| crystal | symmetry | method | result |
|---|---|---|---|
| In2B4N3P3 | #38 | PBE+D3(BJ) | volume per atom 15.1 A^3/atom |
| PbFe2ZrO6 | R3 | LDA | net magnetic moment μ 0.00 μB per atom |